First-principles data

- a bilayer of WSSe (S-W-Se from the bottom) on WSSe (Se-W-S from the bottom) in AbA BcB stacking, at -2% biaxial strain, sites lettered from the bottom, anions in capitals: DFT (LDA) (remark: not checked against measurements) interlayer spacing d (between the facing atomic planes) 2.920 Å, electrostatic potential jump from the vacuum below to the vacuum above -87.6 mV, rigid-layer shear mode frequency 18.2 cm^-1, out-of-plane rigid-layer mode frequency 27.6 cm^-1, VB1–VB2 splitting at K 94 meV, difference in mean electrostatic potential at the atomic sites (upper layer minus lower) -85.3 mV
- a bilayer of SnSSe (S-Sn-Se from the bottom) on HfSe2 in AbC AcB stacking, sites lettered from the bottom, anions in capitals, strained to a common lattice: optB86b-vdW (remark: not checked against measurements; rough, as the gap is nearly or fully closed; sensitive to the choice of valence shells) interlayer spacing d (between the facing atomic planes) 2.987 Å
- bilayer of GaSe-type Ga2SSe (Se-Ga-Ga-S from the bottom) on HfS2 in AbC AbbA stacking, site letters run upward, cations lowercase and anions uppercase, layers constrained to equal in-plane lattice constants: r2SCAN+rVV10 (remark: not checked against measurements) interlayer spacing d (between the facing atomic planes) 3.163 Å, electrostatic potential jump from the vacuum below to the vacuum above -170.7 mV, rigid-layer shear mode frequency 14.9 cm^-1, out-of-plane rigid-layer mode frequency 28.6 cm^-1, electron transfer from the bottom layer to the top layer -1.09 ×10¹² cm⁻²